Computed values

crystal  system  functional  near-Fermi-level density of states (DOS, window half-width ≈ 0.2 eV) [states/eV per atom]
TaS2  sheet, double layer, 180° relative rotation, S facing a hollow of the other layer  DFT-LDA  0.744